Task: estimate the r2SCAN+rVV10 result for the (110) surface of CoCuAl2 [Fm-3m] (8.2 Å film).
Answer: calculated energy band gap 0.0 eV